[HSE06 on r2SCAN geometries] InGaZnO4 in a low-density amorphous state at 5.24 g/cm³, In atom (bonded to 5 O at 2.09 to 2.17 Å), defect-free, quenched sample 3 (remark: such values missed their lab check, which had only other elements; a learned potential made the glass): ¹¹⁵In NMR quadrupolar coupling parameter C_Q = 261 MHz
[r2SCAN+rVV10] a-SiN:H with 20 at.% H (Si44N62H26 model), reaction Si-H + NH3 → Si-NH2 + H2 of one molecule with one Si-H bond, at one 1.49 Å bond picked for a low product, with the attacked Si bonded to 1 H and 3 N, and the leaving H to 1 Si, before the molecule comes (remark: the glass is a bond-switching model): Bader atomic charge Q of the attacked silicon centre = 2.99 e, partial charge (Bader) on the leaving H = -0.68 e
[collision-limit rate theory on r2SCAN-D4//ωB97X-D3(BJ)] gas-phase formation of TiHBr3 and BH2Br from TiBr4 and BH3 via ligand exchange (remark: not checked against measurements; no saddle was found, and the real rate may be far lower): upper bound on log10(k_∞/cm³ molecule⁻¹ s⁻¹) at 100 °C = -21.0, upper bound on log10(k_∞/cm³ molecule⁻¹ s⁻¹) at 200 °C = -18.1, upper bound on log10(k_∞/cm³ molecule⁻¹ s⁻¹) at 300 °C = -16.2, upper bound on log10(k_∞/cm³ molecule⁻¹ s⁻¹) at 400 °C = -14.8
[rev-vdW-DF2] α-cristobalite SiO2(101) with 4.9 single silanols per nm², band of the rock of NH2 bonded to Hf and N (mixed with the twist of NH2 bonded to Hf and N; one mode per cell) at the reacting site after the step O-HfCl3* + N2H4 → O-HfCl2(NHNH2)* + HCl (earlier: HfCl4 binds at O-H and loses Cl as HCl), 1.6 nm² cell (remark: not checked against measurements; the product may have lower forms): infrared intensity per cell for polarization perpendicular to the surface = 5.3 km/mol
[optB88-vdW//r2SCAN+rVV10] bare Mo(110), (diisopropylamino)silane adsorbed on a full inhibitor layer of aniline (bound by aniline → C6H6N* + ½ H2; 2.6 per nm²), 1.54 nm² cell (remark: not checked against measurements): non-dissociative adsorption energy (negative if bound) = -0.73 eV
[rev-vdW-DF2] Ru(cymene)(chd) adsorbed on Ru(0001) precovered with 3.8 NH per nm², 1.59 nm² cell, chd: 1,3-cyclohexadiene, cymene: p-cymene: longest intra-adsorbate Ru-C bond length = 2.27 Å, maximum C-C bond length within the adsorbate = 1.54 Å
[LAK ΔSCF on r2SCAN geometries] am-Ga2O3, O atom (neighbours Ga at 1.78 Å (which has 4 O), Ga at 1.82 Å (4 O); 2.53 Å from the defect) at interstitial H (charge -1; as H on metal; nearest metals Ga at 1.6 Å, Ga at 2.2 Å, Ga at 2.5 Å, Ga at 2.6 Å and Ga at 3.2 Å) (remark: not checked against measurements; a learned potential made the glass; usually not the lowest form at this charge; includes a lasting rearrangement of the glass; without the cell's charged background, about 0.2 eV higher per unit of positive charge): XPS chemical shift ΔE_b of the O 1s level relative to its mean in the defect-free film = -0.95 eV
[scalar-relativistic CCSD(T)] isolated neutral S–Ir diatomic system, lowest electronic state found, relative to the separate atoms (remark: not checked against measurements; lacks spin-orbit coupling, which matters here): interatomic potential at 1 Å = 125.2 eV, interatomic potential at 1.1 Å = 76.23 eV, interatomic potential at 1.2 Å = 45.40 eV, interatomic potential at 1.3 Å = 26.08 eV, interatomic potential at 1.4 Å = 13.87 eV, interatomic potential at 1.5 Å = 6.164 eV
[r²SCAN] polar orthorhombic (Pca21) Hf0.5Zr0.5O2 with Ca on 3.12% of the cation sites and compensating vacancies on 1.56% of the O sites, (111) film at -1% biaxial strain, one quasi-random Zr16Hf15CaO63 cell, uniform polarization reversal with oxygen crossing the cation planes, through Pbcm (remark: the same calculation in r2SCAN+rVV10 missed its lab check; real films switch at far lower fields): intrinsic coercive field for forward switching, from the steepest slope of the energy path = 17.3 MV/cm, intrinsic coercive field for backward switching, from the steepest slope of the energy path = 17.5 MV/cm
[r2SCAN+rVV10] wurtzite GaN doped with 33.3% Sc on the cation sites, (0001) film at +3% biaxial strain, one quasi-random Ga32Sc16N48 cell (remark: not checked against measurements): stiffened longitudinal acoustic velocity along c = 6.78 km s⁻¹
[r2SCAN+rVV10] initially bare NiSi(010), in the setting Pnma, whose b is the shortest axis, after adsorbing 0.9 Br per nm², 1.13 nm² cell (remark: from a provisional projection; the starting surface has a lower form): average ICOHP per intact back bond to Ni or Si prior to modification, for surface Si subsequently coordinated by 1 added Br = -2.53 eV, ICOHP_avg of unbroken back bonds to Ni and Si (modified surface, surface Si bonded to 1 added Br) = -2.34 eV
[PBE0-D3(BJ)/SMD//B3LYP-D4] aqueous-phase reaction of Si(OCH2CH3)3-OCH2CH3 with water that breaks the Si–O bond, 3 further explicit waters, in pure water, associative path (remark: this method missed its lab check): Gibbs free energy of association of the separated reactants into the reactant complex at 25 °C = 11.2 kJ/mol, ΔG‡(TS1) relative to separated reactants (Si–O formation + 3 H transfers, 25 °C) = 97.0 kJ/mol, ΔG for forming the first intermediate, an adduct, from the separate reactants at 25 °C = 57.1 kJ/mol, Gibbs free energy of the second intermediate (adduct) relative to the separated reactants at 25 °C = 98.9 kJ/mol, Gibbs free energy of the product complex relative to the separated reactants at 25 °C = -0.1 kJ/mol
[r2SCAN+rVV10] isolated Ir atom on a suspended pristine InSe monolayer (remark: not checked against measurements): energy barrier for passing through the monolayer from its lowest-energy site = 2.16 eV
[transition-state theory on rev-vdW-DF2//r2SCAN+rVV10 (no better than guessing on published processes)] bare Ru(0001) surface relative to amorphous Al2O3 with 7.2 OH nm⁻², initial uptake of RuO4 with no inhibitor, precursor at 10 Pa (remark: this method missed its lab check on sticking probabilities; first steps on ideal surfaces, not a film's selectivity; one patch of a glass that a learned potential made; the limits are for a further step that takes 1 s or no time; the slab has a lower form; this approach missed its lab check on selectivity; uptake on Ru(0001) may be too high): lower limit of log_10[R_uptake(Ru(0001))/R_uptake(Al2O3)] at 150 °C = 10.5, lower limit of log_10[R_uptake(Ru(0001))/R_uptake(Al2O3)] at 250 °C = 9.3, lower limit of log_10[R_uptake(Ru(0001))/R_uptake(Al2O3)] at 350 °C = 8.4, upper bound on log10 of the uptake-rate ratio, Ru(0001) to Al2O3, at 150 °C = 16.9, upper bound on log10 of the uptake-rate ratio, Ru(0001) to Al2O3, at 250 °C = 17.1, upper bound on log10 of the uptake-rate ratio, Ru(0001) to Al2O3, at 350 °C = 17.2
[r2SCAN+rVV10] slab model of the orthorhombic Pca21 Hf0.5Zr0.5O2 (001) surface (free-standing, 6 cation layers), polar axis c, Hf and Zr in alternate planes, with 1 × (O replaced by N on the positive face and H⁺ added on the negative face) per 26 Å² cell (remark: not checked against measurements): in-plane surface stress τ in the direction of the 5.04 Å cell vector (positive in tension) = 1.59 N/m, surface stress component perpendicular to the 5.04 Å axis (positive in tension) = 1.97 N/m, unsigned shear surface stress along the cell's 5.04 Å side = 2.40 N/m
[ωB97M-V//ωB97X-D3(BJ)] gas-phase dissociative electron attachment e⁻ + SnHMe2 → SnHMe + CH3⁻ (remark: not checked against measurements): reaction threshold energy from thermochemistry at 0 K = 1.67 eV